First-principles data

Sn2CrTl3Te6 (#12) by r2SCAN+rVV10 => states at Fermi level with spin-orbit coupling 0.37 per eV per atom
IrMgY2O6 (#14) by r2SCAN => hole mass (along b) 2.6 m_e, hole mass (at 18° from a) 7.1 m_e, hole mass (at 18° from the normal to the ab plane) 17 m_e
Mn3I7Br (#156) by r2SCAN+U+rVV10 => electrons per atom (filled shells, Mn 3d) 5.2, band centre from the Fermi level (filled shells, Mn 3d) -4.07 eV, electrons per atom (filled shells, I 5p) 5.4, band centre from the Fermi level (filled shells, I 5p) -1.91 eV, electrons per atom (filled shells, Br 4p) 5.6, band centre from the Fermi level (filled shells, Br 4p) -2.86 eV
AlSbTe3 (#11) by r2SCAN+rVV10 => mean Bader charge (Al) 1.97 e, mean Bader charge (Sb) 0.65 e, mean Bader charge (Te) -0.87 e